PBE run on CrNb3Se6 (space group P6322) finished: calculated density = 6.60 g/cm^3, decomposition energy (negative if stable) = -49 meV per atom, cohesive energy = 4.93 eV per atom, N(EF) = 0.26 per eV per atom